*CH$_{2}$CH(CH)O + *O → *CHCH(CH)O + *OH on Rh(100); rev-vdW-DF2 (remark: not checked against measurements); reaction energy (each species adsorbed separately) 0.06 eV